Calculated properties

Q: What does DFT-r2SCAN give for the Ga_{Ge}-S_{Ge} associate in diamond-cubic Ge (No. 227) (+1 charge state, lattice parameters fixed at experimental values)?
A: The Bader charge of Ge (mean over 3 atoms 3.1 Å from the defect's centre, the lower in value of 2 sorts there) is -0.10 e, the Bader charge of Ge (mean over 3 atoms 3.1 Å from the defect's centre, the higher in value of 2 sorts there) is 0.23 e, the Bader charge of Ge (mean over 4 atoms 4.2 Å from the defect's centre) is 0.00 e, the Bader charge of Ge (mean over 3 atoms 5.0 Å from the defect's centre) is 0.00 e and the Bader charge of Ge (mean over 3 atoms 5.1 Å from the defect's centre) is 0.00 e.